Computed values

| formula | symmetry | system | theory | remark | result |
|---|---|---|---|---|---|
| Li2AgSn | F-43m | at 5 GPa | TPSS | - | theoretical bandgap energy 0.00 eV |
| hexagonal AgSn2 | P6/mmm | - | DFT-PBEsol | - | DOS within ~0.2 eV of EF 0.421 states/eV per atom; mean magnitude of the group velocity on the Fermi surface 9.588 10⁵ m/s |
| trigonal Cu2ZnSnO4 | P-3m1 | P = 8 GPa | DFT (LDA) | - | volume change -6.022 % |
| NaTl-type LiIn | - | - | DFT (LDA) | without LO-TO splitting | highest optical phonon frequency at Γ 300 cm-1 |
| KNaMnF4 | I4mm | - | DFT-PBEsol | - | mean atomic volume 15.2 Å3/atom |
| SnSSe | - | nanosheet | DFT (LDA) | - | frequency of the lowest Γ-point optical mode (negative values denote imaginary frequencies) -90.05 cm-1 |
| monoclinic ordered Sn0.75Ge0.25Se2 | C2/m | - | DFT (LDA) | - | mean atomic volume 23.9 Å3/atom |
| MgZnGe2O6 | R3 | +0.8% uniaxial strain along [0001] | rigid-ion Morse (force field) | - | strain energy per atom 0.567 meV atom⁻¹; applied uniaxial stress (σ > 0 for tension) 2.267 GPa |